Within HSE06, the (010) surface plane of BeGeN2 (space group Pna21) (14.8 Å film) is found to have a specific surface energy of 2.10 J/m^2.